Calculated properties

cyclo[CH2CH2CH2CH2CHCH] surface species on platinum (111) / rev-vdW-DF2 / shortest bond from adsorbate C to surface Pt: 2.12 Å / longest C-C bond length within the adsorbate: 1.55 Å